{"compound": "amorphous gallium zinc oxide with an atomic Ga:Zn ratio of 5:1", "system": "Ga atom (bonded to 4 O; 3.96 Å from the defect) at interstitial H (charge +1; as a hydroxyl; nearest metals Ga at 2.3 Å, Zn at 2.3 Å, Ga at 2.6 Å, Ga at 2.7 Å and Ga at 2.8 Å)", "method": "LAK on r2SCAN geometries", "remark": "such values missed their lab check; a learned potential made the glass; includes a lasting rearrangement of the glass", "⁷¹Ga C_Q [MHz]": 22.3}
{"compound": "a-In–Ga–Zn–O with cation ratio In:Ga:Zn = 2:3:1", "system": "Ga atom (bonded to 5 O at 1.85 to 2.06 Å), pristine, quenched model 5", "method": "LAK on r2SCAN geometries", "remark": "such values missed their lab check; a learned potential made the glass", "⁷¹Ga C_Q [MHz]": -14.3}
{"compound": "a-In–Ga–Zn–O with cation ratio In:Ga:Zn = 1:4:1", "system": "Ga atom (bonded to 4 O; 2.84 Å from the defect) at an O vacancy (charge +2; the missing O was bonded to 2 Ga and 2 Zn; nearest metals Ga at 2.0 Å, Zn at 2.4 Å, Ga at 2.8 Å, Zn at 2.9 Å and Zn at 3.3 Å)", "method": "HSE06 on r2SCAN geometries", "remark": "such values missed their lab check; a learned potential made the glass", "⁷¹Ga C_Q [MHz]": 28.6}
{"compound": "a-In–Ga–Zn–O with cation ratio In:Ga:Zn = 2:1:3", "system": "Ga atom (with a share of the trapped electrons; neighbours O at 1.87, 1.88 and 1.92 Å; nearest metal Zn at 2.39 Å; 3.56 Å from the defect) at an O vacancy holding one H (charge -1; as H on metal; the missing O was bonded to 1 In and 3 Zn; nearest metals Zn at 2.0 Å, Zn at 2.2 Å, In at 2.2 Å, Zn at 2.4 Å and Zn at 3.2 Å)", "method": "LAK on r2SCAN geometries", "remark": "such values missed their lab check; a learned potential made the glass; it may ionize in a larger cell; metals trap two of the electrons, and in HSE06 such forms are almost never as stable as charge +1", "⁷¹Ga C_Q [MHz]": -17.5, "quadrupolar asymmetry parameter η_Q": 0.29}
{"compound": "amorphous gallium zinc oxide with an atomic Ga:Zn ratio of 1:2", "system": "Ga atom (bonded to 4 O; 3.65 Å from the defect) at an O vacancy holding one H (charge +1; as H on metal; the missing O was bonded to 1 Ga and 3 Zn; nearest metals Ga at 1.8 Å, Zn at 2.3 Å, Zn at 2.4 Å, Zn at 2.5 Å and Zn at 3.6 Å)", "method": "LAK on r2SCAN geometries", "remark": "such values missed their lab check; a learned potential made the glass; the sign means little, as η is near 1", "⁷¹Ga C_Q [MHz]": 17.6}
{"compound": "amorphous gallium zinc oxide with an atomic Ga:Zn ratio of 1:1", "system": "Ga atom (bonded to 4 O; 3.80 Å from the defect) at interstitial H (charge +1; as a hydroxyl; nearest metals Zn at 2.3 Å, Zn at 2.4 Å, Zn at 2.4 Å, Zn at 2.6 Å and Ga at 3.6 Å)", "method": "LAK on r2SCAN geometries", "remark": "such values missed their lab check; a learned potential made the glass; the sign means little, as η is near 1", "⁷¹Ga C_Q [MHz]": 12.9}
{"compound": "amorphous gallium zinc oxide with an atomic Ga:Zn ratio of 2:1", "system": "Ga atom (bonded to 4 O; 3.73 Å from the defect) at an O vacancy holding two H (charge 0; as two H on metals; the missing O was bonded to 2 Ga and 2 Zn; nearest metals Ga at 2.2 Å, Ga at 2.4 Å, Zn at 2.5 Å, Zn at 2.6 Å and Ga at 3.6 Å)", "method": "HSE06 on r2SCAN geometries", "remark": "such values missed their lab check; a learned potential made the glass; the sign means little, as η is near 1", "⁷¹Ga C_Q [MHz]": 19.0}
{"compound": "amorphous indium gallium oxide with an atomic In:Ga ratio of 1:5", "system": "Ga atom (bonded to 5 O; 2.63 Å from the defect) at an O vacancy holding one H (charge -1; as H on metal; the missing O was bonded to 1 In and 2 Ga; nearest metals Ga at 1.6 Å, In at 1.7 Å, Ga at 2.2 Å, Ga at 3.3 Å and In at 3.4 Å)", "method": "r2SCAN meta-GGA", "remark": "such values missed their lab check; a learned potential made the glass; metals trap two of the electrons, and in HSE06 such forms are almost never as stable as charge +1; includes a lasting rearrangement of the glass", "⁷¹Ga C_Q [MHz]": 15.7, "quadrupolar asymmetry parameter η_Q": 0.41}
{"compound": "a-In–Ga–Zn–O with cation ratio In:Ga:Zn = 1:2:1", "system": "Ga atom (bonded to 4 O; 2.93 Å from the defect) (the higher in coupling of 2 such) at an O vacancy holding one H (charge -1; as H on metal; the missing O was bonded to 2 Ga and 1 Zn; nearest metals Ga at 1.4 Å, Ga at 2.1 Å, Zn at 2.6 Å, Ga at 2.9 Å and Ga at 3.1 Å)", "method": "HSE06 on r2SCAN geometries", "remark": "such values missed their lab check; a learned potential made the glass; it may ionize in a larger cell; metals trap two of the electrons, and in HSE06 such forms are almost never as stable as charge +1; the sign means little, as η is near 1", "⁷¹Ga C_Q [MHz]": 11.8}
{"compound": "amorphous indium gallium oxide with an atomic In:Ga ratio of 2:1", "system": "Ga atom (bonded to 4 O; 2.38 Å from the defect) at an O vacancy holding two H (charge +2; as one H on metal and a hydroxyl; the missing O was bonded to 4 In; nearest metals In at 2.1 Å, In at 2.2 Å, In at 2.5 Å, In at 2.6 Å and Ga at 3.6 Å)", "method": "HSE06 on r2SCAN geometries", "remark": "such values missed their lab check; a learned potential made the glass", "⁷¹Ga C_Q [MHz]": 21.6}
{"compound": "a-In–Ga–Zn–O with cation ratio In:Ga:Zn = 3:2:1", "system": "Ga atom (bonded to 4 O; 2.47 Å from the defect) at interstitial H (charge +1; as a hydroxyl; nearest metals Ga at 2.5 Å, In at 2.7 Å, Zn at 2.8 Å, Ga at 3.1 Å and In at 3.1 Å)", "method": "HSE06 on r2SCAN geometries", "remark": "such values missed their lab check; a learned potential made the glass; includes a lasting rearrangement of the glass", "⁷¹Ga C_Q [MHz]": -12.4}
{"compound": "amorphous indium gallium oxide with an atomic In:Ga ratio of 1:2", "system": "Ga atom (with a share of the trapped electrons; neighbours O at 1.92, 1.94, 2.00 and 2.04 Å; nearest metal Ga at 2.49 Å; 3.25 Å from the defect) at interstitial H (charge -1; as a hydroxyl; nearest metals Ga at 2.4 Å, In at 2.6 Å, Ga at 2.7 Å, Ga at 2.8 Å and Ga at 3.1 Å)", "method": "HSE06 on r2SCAN geometries", "remark": "such values missed their lab check; a learned potential made the glass; metals trap two of the electrons, and in HSE06 such forms are almost never as stable as charge +1; includes a lasting rearrangement of the glass", "⁷¹Ga C_Q [MHz]": -14.1, "quadrupolar asymmetry parameter η_Q": 0.24}
{"compound": "a-In–Ga–Zn–O with cation ratio In:Ga:Zn = 1:3:2", "system": "Ga atom (bonded to 5 O; 3.18 Å from the defect) at an O vacancy with one H 3.9 Å away (charge -1; as H on metal; the missing O was bonded to 1 Ga and 3 Zn; the metals nearest to the vacant site are Ga at 1.6 Å, Zn at 1.6 Å, Ga at 2.0 Å, Ga at 3.2 Å and Ga at 3.3 Å)", "method": "HSE06 on r2SCAN geometries", "remark": "such values missed their lab check; a learned potential made the glass; it may ionize in a larger cell; metals trap two of the electrons, and in HSE06 such forms are almost never as stable as charge +1", "⁷¹Ga C_Q [MHz]": 18.0}
{"compound": "InGaZnO4 (amorphous, low density, 5.53 g/cm³)", "system": "Ga atom (bonded to 4 O; 3.66 Å from the defect) (the higher in coupling of 2 such) at an O vacancy with one H 4.3 Å away (charge +1; as H on metal; the missing O was bonded to 3 Ga and 1 Zn; the metals nearest to the vacant site are Ga at 2.1 Å, Zn at 2.2 Å, Ga at 2.4 Å, Ga at 2.5 Å and Ga at 3.1 Å)", "method": "HSE06 on r2SCAN geometries", "remark": "such values missed their lab check; a learned potential made the glass; the structure isn't a minimum in HSE06", "⁷¹Ga C_Q [MHz]": -17.7}
{"compound": "amorphous indium gallium oxide with an atomic In:Ga ratio of 1:1", "system": "Ga atom (bonded to 4 O; 3.89 Å from the defect) at interstitial H (charge -1; as a hydroxyl; nearest metals Ga at 2.4 Å, In at 2.7 Å, In at 2.8 Å, Ga at 3.0 Å and Ga at 3.1 Å)", "method": "LAK on r2SCAN geometries", "remark": "such values missed their lab check; a learned potential made the glass; it may ionize in a larger cell; metals trap two of the electrons, and in HSE06 such forms are almost never as stable as charge +1", "⁷¹Ga C_Q [MHz]": -20.5}
{"compound": "a-In–Ga–Zn–O with cation ratio In:Ga:Zn = 2:1:1", "system": "Ga atom (bonded to 4 O; 2.71 Å from the defect) at interstitial H (charge -1; as H on metal; nearest metals Ga at 1.6 Å, In at 2.6 Å, Ga at 2.7 Å, Zn at 2.7 Å and Ga at 2.8 Å)", "method": "r2SCAN meta-GGA", "remark": "such values missed their lab check; a learned potential made the glass; usually not the lowest form at this charge", "⁷¹Ga C_Q [MHz]": 23.1, "quadrupolar asymmetry parameter η_Q": 0.89}